First-principles data

B1 LiF(100) grown on cubic ScNiSb(100) by r2SCAN+rVV10 with HSE06 band edges -> valence offset (film less substrate) -6.99 eV, conduction offset (film less substrate) 4.50 eV
tetragonal LaOF(001) grown on tetragonal BaTiO₃(100) by r2SCAN+rVV10 with HSE06 band edges -> valence offset (film less substrate) 0.803 eV, conduction offset (film less substrate) 3.91 eV
rhombohedral Al₂O₃(0001) grown on InSe(0001) [P6₃/mmc] by r2SCAN+rVV10 with HSE06 band edges -> valence offset (film less substrate) -1.06 eV, conduction offset (film less substrate) 6.02 eV
cubic ZnTe(100) grown on α-SrBr₂(001) by r2SCAN+rVV10 with HSE06 band edges -> valence offset (film less substrate) 2.70 eV, conduction offset (film less substrate) -0.776 eV
tetragonal YPO₄(100) grown on orthorhombic SrGd₂O₄(100) by r2SCAN+rVV10 with HSE06 band edges (remark: 4f levels left out) -> valence offset (film less substrate) -1.75 eV, conduction offset (film less substrate) 1.04 eV
Pnma CaSnO3(001) on R3m BaTiO3(11-20) by r2SCAN+rVV10 with HSE06 band edges -> valence offset (film less substrate) -0.132 eV, conduction offset (film less substrate) 0.409 eV
F-43m GaP(100) on I-4 Cu2ZnSnS4(100) by r2SCAN+rVV10 with HSE06 band edges -> valence offset (film less substrate) -0.203 eV, conduction offset (film less substrate) 0.680 eV
trigonal SnS₂(0001) grown on tetragonal Ga₂Te₅(101) by r2SCAN+rVV10 with HSE06 band edges -> valence offset (film less substrate) -1.61 eV, conduction offset (film less substrate) -0.820 eV
hexagonal GaN(101̄0) grown on orthorhombic AlInN₂(010) [wurtzite (10-10)] by r2SCAN+rVV10 with HSE06 band edges -> valence offset (film less substrate) 0.0444 eV, conduction offset (film less substrate) 0.729 eV
antifluorite K₂S(111) grown on rhombohedral LaAlO₃(0001) by r2SCAN+rVV10 with HSE06 band edges -> valence offset (film less substrate) 2.41 eV, conduction offset (film less substrate) 0.522 eV
Fm-3m CaF2(111) on R-3m MgAl2Se4(0001), fit 2 by r2SCAN+rVV10 with HSE06 band edges -> valence offset (film less substrate) -4.12 eV, conduction offset (film less substrate) 3.41 eV
cubic CsBr(110) grown on zircon-type ZrSiO₄(100) by r2SCAN+rVV10 with HSE06 band edges -> valence offset (film less substrate) 1.07 eV, conduction offset (film less substrate) 0.148 eV